Relaxed structures from a DFT study of Sb at the Σ3 (110) twist grain boundary in bcc Mo

They can include metastable forms and reference structures, such as a clean host or a free molecule. Learned potentials proposed many of the starting structures, and made any amorphous part.

A periodic cell (Mo155Sb), relaxed in r2SCAN with the first 24 atoms held:
156
Lattice="7.7178 5.4573 0 -7.7178 5.4573 0 -1.2939 -1.0299 29.1011" pbc="T T T"
Mo -3.859 4.106 0.008
Mo 3.859 4.106 0.008
Mo -3.859 6.834 0.008
Mo 3.859 6.834 0.008
Mo -1.278 2.285 0.075
Mo 1.276 3.164 0.08
Mo -1.278 5.014 0.075
Mo 6.44 5.014 0.075
Mo -6.442 5.892 0.08
Mo 1.276 5.893 0.08
Mo -1.278 7.742 0.075
Mo 1.276 8.621 0.08
Mo -3.873 1.317 26.81
Mo 1.288 2.204 26.816
Mo -3.873 4.046 26.81
Mo 3.845 4.046 26.81
Mo -6.43 4.932 26.816
Mo 1.288 4.933 26.816
Mo -3.873 6.774 26.81
Mo 1.288 7.661 26.816
Mo -1.293 0.379 26.88
Mo -1.293 3.108 26.88
Mo -1.293 5.836 26.88
Mo -1.293 8.565 26.88
Mo -0.001 1.366 2.284
Mo 2.574 2.281 2.269
Mo -2.576 3.185 2.27
Mo -0.002 4.094 2.283
Mo -5.144 5.009 2.27
Mo 2.574 5.01 2.269
Mo -2.575 5.914 2.269
Mo 5.143 5.914 2.271
Mo -0.002 6.824 2.283
Mo 2.572 7.738 2.269
Mo -2.575 8.643 2.27
Mo -0.002 9.552 2.283
Mo -1.291 2.285 4.497
Mo 1.285 3.189 4.495
Mo -3.862 4.101 4.49
Mo 3.856 4.1 4.49
Mo -1.29 5.012 4.497
Mo 6.428 5.013 4.497
Mo -6.433 5.917 4.494
Mo 1.286 5.917 4.495
Mo -3.861 6.829 4.49
Mo 3.856 6.828 4.49
Mo -1.29 7.741 4.497
Mo 1.285 8.645 4.496
Mo -0.005 1.377 6.723
Mo 2.57 2.285 6.724
Mo -2.58 3.195 6.723
Mo -0.004 4.106 6.721
Mo -5.146 5.013 6.723
Mo 2.57 5.014 6.724
Mo -2.58 5.924 6.721
Mo 5.136 5.923 6.721
Mo -0.005 6.834 6.723
Mo 2.571 7.742 6.724
Mo -2.58 8.654 6.721
Mo -0.005 9.563 6.722
Mo -1.294 2.294 8.945
Mo -6.437 5.925 8.947
Mo 1.281 5.924 8.948
Mo -1.293 7.75 8.948
Mo 1.281 8.654 8.946
Mo 1.28 3.196 8.95
Mo -3.867 4.111 8.957
Mo 3.853 4.109 8.952
Mo -1.295 5.019 8.95
Mo 6.425 5.023 8.951
Mo -3.865 6.837 8.954
Mo 3.855 6.84 8.956
Mo -0.008 1.39 11.168
Mo 2.569 2.297 11.174
Mo -2.589 3.207 11.192
Mo -0.009 4.119 11.165
Mo -5.157 5.018 11.168
Mo 2.567 5.025 11.174
Mo -2.583 5.931 11.171
Mo 5.137 5.927 11.174
Mo -0.006 6.846 11.161
Mo 2.566 7.747 11.172
Mo -2.582 8.656 11.171
Mo -0.007 9.571 11.16
Mo -6.474 5.924 13.344
Mo -1.288 2.325 13.381
Mo 1.267 3.203 13.366
Mo -3.873 4.088 13.438
Mo 3.855 4.099 13.436
Mo 6.43 5.041 13.359
Mo -1.277 5.052 13.363
Mo 1.274 5.918 13.384
Mo -3.838 6.848 13.413
Mo 3.853 6.823 13.437
Mo -1.277 7.776 13.365
Mo 1.269 8.63 13.367
Mo -0.067 1.33 15.679
Mo -2.591 2.186 15.745
Mo 0.001 4.043 15.682
Mo -2.518 4.895 15.747
Mo 5.137 4.926 15.735
Sb -5.131 5.783 15.728
Mo -0.008 6.764 15.67
Mo -2.59 7.661 15.735
Mo -0.014 9.479 15.68
Mo -5.151 3.008 15.756
Mo 2.579 3.141 15.763
Mo 2.575 5.801 15.752
Mo 1.277 2.195 17.932
Mo -3.868 4.017 17.949
Mo -1.289 8.559 17.945
Mo -1.301 0.376 17.953
Mo -1.29 3.1 17.959
Mo 3.853 4.025 17.956
Mo -6.469 4.91 18.001
Mo 1.273 4.935 17.954
Mo -1.281 5.829 17.951
Mo 3.858 6.728 17.962
Mo -3.837 6.76 18.008
Mo 1.278 7.642 17.951
Mo -0.013 1.294 20.175
Mo -2.583 2.211 20.163
Mo -5.148 3.1 20.174
Mo 2.563 3.11 20.176
Mo -0.002 4.009 20.156
Mo -2.57 4.924 20.181
Mo 5.145 4.927 20.174
Mo -5.155 5.836 20.184
Mo 2.564 5.833 20.171
Mo -0.011 6.749 20.169
Mo -2.571 7.66 20.174
Mo -0.011 9.471 20.168
Mo -1.292 0.383 22.4
Mo -3.864 1.294 22.4
Mo 1.276 2.2 22.401
Mo -1.292 3.11 22.409
Mo -3.866 4.023 22.401
Mo 3.853 4.022 22.396
Mo -6.44 4.927 22.401
Mo 1.275 4.927 22.401
Mo -1.295 5.838 22.398
Mo -3.865 6.753 22.401
Mo 1.275 7.657 22.397
Mo -1.293 8.57 22.417
Mo -0.009 1.299 24.623
Mo -2.577 2.201 24.619
Mo -5.153 3.117 24.611
Mo 2.564 3.118 24.612
Mo -7.727 4.028 24.62
Mo -0.01 4.028 24.619
Mo -2.577 4.931 24.622
Mo 5.138 4.934 24.627
Mo -5.153 5.846 24.608
Mo 2.565 5.846 24.607
Mo -0.006 6.755 24.626
Mo -2.576 7.66 24.618

A periodic cell (Mo155Sb), relaxed in r2SCAN with the first 24 atoms held:
156
Lattice="7.7178 5.4573 0 -7.7178 5.4573 0 -1.2939 -1.0299 29.1011" pbc="T T T"
Mo -3.859 4.106 0.008
Mo 3.859 4.106 0.008
Mo -3.859 6.834 0.008
Mo 3.859 6.834 0.008
Mo -1.278 2.285 0.075
Mo 1.276 3.164 0.08
Mo -1.278 5.014 0.075
Mo 6.44 5.014 0.075
Mo -6.442 5.892 0.08
Mo 1.276 5.893 0.08
Mo -1.278 7.742 0.075
Mo 1.276 8.621 0.08
Mo -3.873 1.317 26.81
Mo 1.288 2.204 26.816
Mo -3.873 4.046 26.81
Mo 3.845 4.046 26.81
Mo -6.43 4.932 26.816
Mo 1.288 4.933 26.816
Mo -3.873 6.774 26.81
Mo 1.288 7.661 26.816
Mo -1.293 0.379 26.88
Mo -1.293 3.108 26.88
Mo -1.293 5.836 26.88
Mo -1.293 8.565 26.88
Mo 0 1.366 2.286
Mo 2.574 2.28 2.269
Mo -2.574 3.184 2.272
Mo 0 4.094 2.282
Mo -5.143 5.009 2.272
Mo 2.575 5.008 2.272
Mo -2.574 5.913 2.269
Mo 5.145 5.913 2.268
Mo -0.001 6.822 2.286
Mo 2.575 7.737 2.27
Mo -2.575 8.642 2.273
Mo 0 9.549 2.281
Mo -1.288 2.282 4.496
Mo 1.288 3.187 4.499
Mo -3.858 4.099 4.49
Mo 3.86 4.101 4.486
Mo -1.289 5.011 4.499
Mo 6.429 5.012 4.499
Mo -6.432 5.912 4.491
Mo 1.287 5.915 4.495
Mo -3.86 6.827 4.493
Mo 3.858 6.827 4.493
Mo -1.288 7.74 4.497
Mo 1.287 8.644 4.497
Mo 0 1.376 6.728
Mo 2.574 2.282 6.714
Mo -2.577 3.193 6.722
Mo -0.002 4.103 6.722
Mo -5.143 5.011 6.731
Mo 2.572 5.012 6.733
Mo -2.574 5.922 6.721
Mo 5.14 5.922 6.723
Mo -0.001 6.832 6.724
Mo 2.574 7.741 6.723
Mo -2.577 8.65 6.726
Mo -0.001 9.56 6.724
Mo -1.291 2.284 8.945
Mo 1.291 3.192 8.949
Mo -3.865 4.102 8.948
Mo -1.291 5.015 8.938
Mo -6.429 5.925 8.95
Mo 1.29 5.927 8.942
Mo -1.287 7.751 8.948
Mo 3.854 4.104 8.955
Mo 6.428 5.018 8.951
Mo -3.865 6.839 8.954
Mo 3.862 6.843 8.966
Mo 1.279 8.642 8.959
Mo 0.025 4.091 11.119
Mo -2.608 5.942 11.127
Mo -0.004 1.37 11.169
Mo 2.574 2.291 11.184
Mo -2.578 3.199 11.197
Mo -5.157 5.018 11.176
Mo 2.582 5.022 11.179
Mo 5.136 5.917 11.174
Mo -0.008 6.835 11.177
Mo 2.572 7.75 11.168
Mo -2.577 8.667 11.178
Mo 0.002 9.58 11.162
Mo -1.275 2.258 13.364
Mo 1.272 3.184 13.389
Mo -3.92 4.066 13.448
Sb -1.27 5.073 13.399
Mo 6.44 5.055 13.377
Mo -6.438 5.918 13.391
Mo 1.343 5.948 13.379
Mo -3.87 6.832 13.449
Mo 3.864 6.807 13.448
Mo -1.284 7.847 13.373
Mo 1.271 8.659 13.38
Mo 3.856 4.088 13.46
Mo -0.004 1.299 15.692
Mo -5.15 3.08 15.746
Mo 0.021 4.01 15.715
Mo 5.134 4.934 15.744
Mo -0.014 6.768 15.691
Mo -0.007 9.491 15.691
Mo -2.591 2.193 15.759
Mo 2.579 3.086 15.765
Mo -2.615 4.929 15.784
Mo -5.15 5.821 15.77
Mo 2.58 5.81 15.764
Mo -2.591 7.678 15.759
Mo 1.269 7.651 17.935
Mo -1.293 0.373 17.954
Mo 1.275 2.202 17.956
Mo -1.29 3.1 17.953
Mo -3.866 4.009 17.957
Mo 3.852 4.01 17.965
Mo -6.441 4.93 17.953
Mo 1.275 4.925 17.956
Mo -1.299 5.838 17.959
Mo -3.865 6.743 17.966
Mo 3.849 6.738 17.96
Mo -1.293 8.567 17.955
Mo -0.009 1.289 20.168
Mo -2.578 2.204 20.171
Mo -5.156 3.106 20.177
Mo 2.564 3.106 20.175
Mo -0.009 4.02 20.167
Mo -2.578 4.931 20.174
Mo 5.139 4.933 20.174
Mo -5.154 5.833 20.171
Mo 2.563 5.839 20.17
Mo -0.011 6.746 20.164
Mo -2.578 7.66 20.176
Mo -0.007 9.474 20.165
Mo -1.293 0.383 22.405
Mo -3.865 1.295 22.402
Mo 1.275 2.199 22.401
Mo -1.293 3.112 22.406
Mo -3.866 4.024 22.399
Mo 3.852 4.025 22.4
Mo -6.443 4.93 22.401
Mo 1.275 4.929 22.4
Mo -1.292 5.841 22.407
Mo -3.865 6.753 22.401
Mo 1.276 7.658 22.398
Mo -1.292 8.569 22.406
Mo -0.009 1.301 24.62
Mo -2.577 2.203 24.621
Mo -5.154 3.118 24.608
Mo 2.564 3.118 24.609
Mo -7.727 4.029 24.621
Mo -0.008 4.029 24.621
Mo -2.578 4.932 24.621
Mo 5.141 4.932 24.62
Mo -5.154 5.847 24.609
Mo 2.564 5.847 24.608
Mo -0.009 6.757 24.621
Mo -2.578 7.661 24.62

A periodic cell (Mo155Sb), relaxed in r2SCAN with the first 24 atoms held:
156
Lattice="7.7178 5.4573 0 -7.7178 5.4573 0 -1.2939 -1.0299 29.1011" pbc="T T T"
Mo -3.859 4.106 0.008
Mo 3.859 4.106 0.008
Mo -3.859 6.834 0.008
Mo 3.859 6.834 0.008
Mo -1.278 2.285 0.075
Mo 1.276 3.164 0.08
Mo -1.278 5.014 0.075
Mo 6.44 5.014 0.075
Mo -6.442 5.892 0.08
Mo 1.276 5.893 0.08
Mo -1.278 7.742 0.075
Mo 1.276 8.621 0.08
Mo -3.873 1.317 26.81
Mo 1.288 2.204 26.816
Mo -3.873 4.046 26.81
Mo 3.845 4.046 26.81
Mo -6.43 4.932 26.816
Mo 1.288 4.933 26.816
Mo -3.873 6.774 26.81
Mo 1.288 7.661 26.816
Mo -1.293 0.379 26.88
Mo -1.293 3.108 26.88
Mo -1.293 5.836 26.88
Mo -1.293 8.565 26.88
Mo 0.001 1.356 2.282
Mo 2.577 2.271 2.272
Mo -2.572 3.174 2.268
Mo 0.001 4.085 2.286
Mo -5.141 4.999 2.269
Mo 2.576 4.999 2.269
Mo -2.572 5.903 2.272
Mo 5.146 5.904 2.272
Mo 0.002 6.815 2.281
Mo 2.577 7.728 2.273
Mo -2.572 8.632 2.27
Mo 0.002 9.543 2.285
Mo -1.285 2.264 4.5
Mo 1.29 3.169 4.495
Mo -3.855 4.082 4.493
Mo 3.863 4.082 4.493
Mo -1.284 4.997 4.492
Mo 6.433 4.994 4.496
Mo -6.427 5.898 4.498
Mo 1.29 5.897 4.498
Mo -3.857 6.811 4.49
Mo 3.86 6.808 4.486
Mo -1.285 7.722 4.498
Mo 1.29 8.626 4.495
Mo 0.004 1.347 6.722
Mo 2.58 2.257 6.724
Mo -2.571 3.168 6.713
Mo 0.004 4.074 6.728
Mo -5.141 4.986 6.722
Mo 2.58 4.985 6.723
Mo -2.572 5.896 6.729
Mo 5.149 5.894 6.731
Mo 0.003 6.804 6.724
Mo 2.58 7.714 6.727
Mo -2.572 8.623 6.721
Mo 0.004 9.532 6.723
Mo -1.29 2.256 8.949
Mo 1.293 3.165 8.944
Mo 6.428 4.978 8.941
Mo -6.425 5.89 8.936
Mo -3.851 6.805 8.948
Mo 1.289 8.612 8.947
Mo -3.851 4.067 8.953
Mo 3.857 4.062 8.967
Mo -1.288 4.981 8.95
Mo 1.293 5.888 8.95
Mo 3.865 6.802 8.955
Mo -1.277 7.722 8.961
Mo -0.024 1.359 11.116
Mo -5.107 4.959 11.126
Mo 2.58 2.246 11.199
Mo -2.571 3.153 11.184
Mo 0.005 4.08 11.169
Mo 2.583 4.986 11.175
Mo -2.558 5.884 11.177
Mo 5.138 5.88 11.181
Mo 0 6.784 11.161
Mo 2.58 7.693 11.179
Mo -2.57 8.61 11.169
Mo 0.01 9.528 11.178
Mo -1.266 2.265 13.385
Mo 1.28 3.196 13.369
Mo -1.275 4.987 13.386
Mo 6.379 4.959 13.374
Sb -6.445 5.841 13.39
Mo 1.28 5.856 13.38
Mo -1.266 7.706 13.376
Mo 1.285 8.523 13.372
Mo -3.842 4.047 13.45
Mo 3.858 4.074 13.454
Mo -3.793 6.815 13.453
Mo 3.864 6.793 13.462
Mo -0.029 1.351 15.716
Mo -0.003 4.06 15.691
Mo 0 6.78 15.689
Mo -2.576 7.705 15.743
Mo 0.001 9.5 15.694
Mo -2.589 2.242 15.759
Mo -5.137 3.113 15.761
Mo 2.587 3.141 15.769
Mo -2.577 4.967 15.764
Mo 5.133 4.977 15.761
Mo -5.112 5.859 15.787
Mo 2.577 5.855 15.753
Mo -1.278 8.601 17.936
Mo -1.284 0.413 17.957
Mo 1.281 2.239 17.955
Mo -1.285 3.136 17.956
Mo -3.86 4.048 17.965
Mo 3.863 4.053 17.961
Mo -6.429 4.958 17.956
Mo 1.283 4.965 17.955
Mo -1.286 5.865 17.953
Mo -3.859 6.782 17.959
Mo 3.859 6.781 17.965
Mo 1.284 7.686 17.955
Mo -0.003 1.317 20.166
Mo -2.572 2.23 20.175
Mo -5.149 3.134 20.174
Mo 2.57 3.131 20.171
Mo -0.003 4.048 20.169
Mo -2.572 4.96 20.172
Mo 5.147 4.955 20.171
Mo -5.148 5.862 20.174
Mo 2.57 5.861 20.174
Mo -0.005 6.777 20.165
Mo -2.57 7.688 20.177
Mo -0.001 9.506 20.164
Mo -1.289 0.401 22.406
Mo -3.86 1.315 22.401
Mo 1.28 2.218 22.399
Mo -1.288 3.131 22.407
Mo -3.861 4.045 22.401
Mo 3.856 4.045 22.402
Mo -6.438 4.947 22.4
Mo 1.281 4.947 22.399
Mo -1.288 5.857 22.408
Mo -3.86 6.772 22.399
Mo 1.279 7.676 22.4
Mo -1.29 8.586 22.405
Mo -0.007 1.309 24.621
Mo -2.576 2.213 24.62
Mo -5.151 3.127 24.61
Mo 2.566 3.128 24.609
Mo -7.724 4.038 24.621
Mo -0.007 4.036 24.62
Mo -2.576 4.941 24.621
Mo 5.143 4.941 24.62
Mo -5.151 5.857 24.61
Mo 2.566 5.856 24.609
Mo -0.007 6.766 24.62
Mo -2.576 7.67 24.62

A periodic cell (Mo155Sb), relaxed in r2SCAN with the first 24 atoms held:
156
Lattice="7.7178 5.4573 0 -7.7178 5.4573 0 -1.2939 -1.0299 29.1011" pbc="T T T"
Mo -3.859 4.106 0.008
Mo 3.859 4.106 0.008
Mo -3.859 6.834 0.008
Mo 3.859 6.834 0.008
Mo -1.278 2.285 0.075
Mo 1.276 3.164 0.08
Mo -1.278 5.014 0.075
Mo 6.44 5.014 0.075
Mo -6.442 5.892 0.08
Mo 1.276 5.893 0.08
Mo -1.278 7.742 0.075
Mo 1.276 8.621 0.08
Mo -3.873 1.317 26.81
Mo 1.288 2.204 26.816
Mo -3.873 4.046 26.81
Mo 3.845 4.046 26.81
Mo -6.43 4.932 26.816
Mo 1.288 4.933 26.816
Mo -3.873 6.774 26.81
Mo 1.288 7.661 26.816
Mo -1.293 0.379 26.88
Mo -1.293 3.108 26.88
Mo -1.293 5.836 26.88
Mo -1.293 8.565 26.88
Mo 0.001 1.356 2.283
Mo 2.576 2.27 2.27
Mo -2.573 3.175 2.269
Mo 0.001 4.084 2.283
Mo -5.143 4.999 2.27
Mo 2.575 4.999 2.271
Mo -2.573 5.903 2.269
Mo 5.145 5.902 2.269
Mo 0.001 6.813 2.282
Mo 2.576 7.727 2.27
Mo -2.572 8.632 2.269
Mo 0.001 9.541 2.283
Mo -1.286 2.263 4.496
Mo 1.29 3.167 4.496
Mo -3.857 4.08 4.49
Mo 3.861 4.081 4.49
Mo -1.285 4.992 4.495
Mo 6.432 4.992 4.495
Mo -6.428 5.896 4.495
Mo 1.289 5.896 4.496
Mo -3.856 6.809 4.489
Mo 3.861 6.81 4.49
Mo -1.285 7.721 4.496
Mo 1.29 8.624 4.495
Mo 0.003 1.344 6.721
Mo 2.578 2.255 6.723
Mo -2.572 3.165 6.722
Mo 0.003 4.073 6.723
Mo -5.14 4.983 6.723
Mo 2.579 4.984 6.722
Mo -2.573 5.893 6.721
Mo 5.145 5.893 6.722
Mo 0.004 6.801 6.722
Mo 2.578 7.711 6.722
Mo -2.573 8.623 6.722
Mo 0.003 9.53 6.722
Mo 1.292 3.154 8.944
Mo -1.283 4.98 8.948
Mo 6.434 4.982 8.948
Mo -6.426 5.887 8.949
Mo 1.29 5.882 8.949
Mo -1.284 7.708 8.947
Mo 1.29 8.613 8.947
Mo -1.284 2.253 8.95
Mo -3.855 4.068 8.954
Mo 3.861 4.065 8.955
Mo -3.853 6.795 8.957
Mo 3.862 6.796 8.952
Mo 0.006 1.331 11.163
Mo 2.584 2.24 11.191
Mo -2.573 3.147 11.173
Mo 0.003 4.06 11.166
Mo -5.139 4.972 11.17
Mo 2.578 4.976 11.175
Mo -2.566 5.884 11.169
Mo 5.147 5.877 11.172
Mo 0.003 6.792 11.16
Mo 2.577 7.704 11.17
Mo -2.569 8.613 11.172
Mo 0.002 9.517 11.16
Mo -1.247 4.981 13.341
Mo -1.265 2.244 13.359
Mo 1.286 3.127 13.382
Mo -3.883 4.031 13.411
Mo 3.863 4.06 13.438
Mo 6.442 4.987 13.377
Mo -6.439 5.856 13.363
Mo 1.287 5.867 13.362
Mo -3.85 6.8 13.435
Mo 3.861 6.783 13.436
Mo -1.273 7.729 13.367
Mo 1.274 8.59 13.367
Mo -0.006 1.318 15.675
Mo -5.13 3.133 15.74
Mo 0.063 4.031 15.674
Sb -2.591 5.005 15.734
Mo 5.137 4.987 15.748
Mo 2.576 5.866 15.74
Mo 0.008 6.801 15.679
Mo 0.001 9.511 15.666
Mo -2.584 2.189 15.757
Mo 2.586 3.148 15.751
Mo -5.205 5.896 15.751
Mo -2.578 7.781 15.757
Mo -1.283 3.145 17.931
Mo -6.444 4.969 17.949
Mo -3.853 6.776 17.948
Mo 1.282 7.696 17.943
Mo -1.28 0.404 17.952
Mo 1.281 2.239 17.957
Mo -3.886 4.033 18.01
Mo 3.854 4.066 17.964
Mo 1.293 4.964 17.952
Mo -1.254 5.888 18.003
Mo 3.86 6.769 17.956
Mo -1.285 8.613 17.952
Mo -0.008 1.329 20.156
Mo -2.569 2.226 20.176
Mo -5.152 3.134 20.173
Mo 2.577 3.126 20.162
Mo 0.003 4.044 20.174
Mo -2.568 4.959 20.185
Mo 5.147 4.961 20.172
Mo -5.155 5.871 20.181
Mo 2.566 5.868 20.172
Mo 0.002 6.782 20.171
Mo -2.575 7.694 20.175
Mo 0.001 9.504 20.169
Mo -1.288 0.402 22.407
Mo -3.861 1.318 22.397
Mo 1.279 2.22 22.402
Mo -1.289 3.131 22.407
Mo -3.86 4.045 22.401
Mo 3.856 4.046 22.4
Mo 1.279 4.947 22.393
Mo -6.435 4.95 22.391
Mo -1.291 5.86 22.408
Mo -3.86 6.775 22.401
Mo 1.28 7.676 22.409
Mo -1.288 8.589 22.404
Mo -0.006 1.309 24.618
Mo -2.575 2.213 24.622
Mo -5.151 3.129 24.607
Mo 2.567 3.13 24.608
Mo -7.726 4.041 24.627
Mo -0.006 4.04 24.623
Mo -2.575 4.943 24.619
Mo 5.144 4.944 24.618
Mo -5.151 5.857 24.611
Mo 2.569 5.854 24.616
Mo -0.006 6.767 24.62
Mo -2.576 7.671 24.622

A periodic cell (Mo155Sb), relaxed in r2SCAN with the first 24 atoms held:
156
Lattice="7.7178 5.4573 0 -7.7178 5.4573 0 -1.2939 -1.0299 29.1011" pbc="T T T"
Mo -3.859 4.106 0.008
Mo 3.859 4.106 0.008
Mo -3.859 6.834 0.008
Mo 3.859 6.834 0.008
Mo -1.278 2.285 0.075
Mo 1.276 3.164 0.08
Mo -1.278 5.014 0.075
Mo 6.44 5.014 0.075
Mo -6.442 5.892 0.08
Mo 1.276 5.893 0.08
Mo -1.278 7.742 0.075
Mo 1.276 8.621 0.08
Mo -3.873 1.317 26.81
Mo 1.288 2.204 26.816
Mo -3.873 4.046 26.81
Mo 3.845 4.046 26.81
Mo -6.43 4.932 26.816
Mo 1.288 4.933 26.816
Mo -3.873 6.774 26.81
Mo 1.288 7.661 26.816
Mo -1.293 0.379 26.88
Mo -1.293 3.108 26.88
Mo -1.293 5.836 26.88
Mo -1.293 8.565 26.88
Mo 0 1.364 2.285
Mo 2.574 2.278 2.269
Mo -2.574 3.183 2.272
Mo -0.001 4.092 2.283
Mo -5.144 5.007 2.272
Mo 2.574 5.007 2.272
Mo -2.574 5.911 2.269
Mo 5.143 5.91 2.269
Mo 0 6.821 2.285
Mo 2.575 7.737 2.269
Mo -2.574 8.64 2.272
Mo -0.001 9.55 2.283
Mo -1.291 2.277 4.493
Mo 1.286 3.184 4.498
Mo -3.86 4.096 4.49
Mo 3.857 4.096 4.49
Mo -1.289 5.008 4.498
Mo 6.429 5.009 4.498
Mo -6.432 5.912 4.495
Mo 1.288 5.915 4.492
Mo -3.861 6.825 4.492
Mo 3.857 6.824 4.492
Mo -1.289 7.737 4.496
Mo 1.285 8.64 4.497
Mo -0.003 1.371 6.728
Mo 2.573 2.277 6.723
Mo -2.577 3.191 6.726
Mo -0.003 4.098 6.713
Mo -5.146 5.006 6.723
Mo 2.572 5.005 6.728
Mo -2.579 5.918 6.722
Mo 5.139 5.917 6.723
Mo -0.004 6.825 6.728
Mo 2.572 7.736 6.725
Mo -2.577 8.648 6.721
Mo -0.003 9.555 6.722
Mo -1.291 2.285 8.949
Mo 1.28 3.192 8.95
Mo -6.438 5.913 8.942
Mo 1.281 5.915 8.948
Mo -3.864 6.829 8.942
Mo -1.288 7.745 8.942
Mo -3.863 4.098 8.952
Mo 3.853 4.102 8.951
Mo -1.29 5.009 8.951
Mo 6.421 5.007 8.957
Mo 3.854 6.829 8.954
Mo 1.287 8.65 8.956
Mo 2.545 2.29 11.142
Mo -2.558 5.913 11.139
Mo -0.016 1.376 11.161
Mo -2.585 3.179 11.181
Mo -0.007 4.104 11.173
Mo -5.154 5.01 11.179
Mo 2.573 5.023 11.181
Mo 5.141 5.926 11.173
Mo 0.004 6.832 11.161
Mo 2.565 7.734 11.175
Mo -2.576 8.65 11.177
Mo -0.005 9.561 11.154
Mo -1.279 2.3 13.383
Mo 1.268 3.2 13.389
Mo -3.865 4.021 13.449
Mo 3.853 4.148 13.442
Mo -1.282 5.021 13.387
Mo 6.436 5.049 13.375
Mo -6.499 5.882 13.37
Mo 1.268 5.914 13.389
Mo 3.854 6.813 13.449
Mo -1.232 7.789 13.365
Mo 1.268 8.622 13.383
Sb -3.867 6.811 13.471
Mo -0.013 1.31 15.692
Mo -0.006 4.037 15.699
Mo 5.131 4.939 15.749
Mo 0.002 6.761 15.696
Mo -0.004 9.495 15.688
Mo -2.582 2.199 15.75
Mo -5.143 3.09 15.757
Mo 2.565 3.102 15.764
Mo -2.576 4.918 15.765
Mo -5.15 5.817 15.779
Mo 2.57 5.828 15.758
Mo -2.566 7.668 15.781
Mo -6.438 4.934 17.949
Mo 1.283 4.931 17.95
Mo -1.287 0.383 17.953
Mo 1.277 2.207 17.955
Mo -1.292 3.114 17.951
Mo -3.862 4.018 17.963
Mo 3.855 4.02 17.961
Mo -1.286 5.839 17.958
Mo -3.861 6.747 17.98
Mo 3.855 6.748 17.962
Mo 1.278 7.662 17.954
Mo -1.288 8.57 17.95
Mo -0.006 1.292 20.163
Mo -2.575 2.208 20.173
Mo -5.153 3.113 20.171
Mo 2.565 3.113 20.174
Mo -0.006 4.024 20.168
Mo -2.574 4.935 20.177
Mo 5.144 4.935 20.172
Mo -5.15 5.841 20.173
Mo 2.567 5.84 20.172
Mo -0.007 6.755 20.163
Mo -2.575 7.665 20.175
Mo -0.006 9.482 20.178
Mo -1.292 0.39 22.409
Mo -3.863 1.3 22.399
Mo 1.278 2.203 22.401
Mo -1.29 3.114 22.406
Mo -3.863 4.028 22.401
Mo 3.855 4.029 22.401
Mo -6.441 4.932 22.397
Mo 1.277 4.933 22.399
Mo -1.292 5.844 22.407
Mo -3.863 6.757 22.401
Mo 1.279 7.657 22.402
Mo -1.29 8.573 22.404
Mo -0.007 1.301 24.62
Mo -2.577 2.205 24.622
Mo -5.152 3.12 24.608
Mo 2.565 3.12 24.609
Mo -7.725 4.031 24.621
Mo -0.008 4.03 24.62
Mo -2.576 4.933 24.62
Mo 5.141 4.933 24.619
Mo -5.152 5.849 24.611
Mo 2.566 5.848 24.61
Mo -0.008 6.759 24.62
Mo -2.576 7.662 24.622
